Simulation summary

Within DFT-r2SCAN, interstitial H next to interstitial H in rhombohedral LaAlO3 in R-3c is found to have an association energy for H(i)[-] + H(i)[-] -> (H(i)-H(i))[2-] (positive = bound) of -0.46 eV.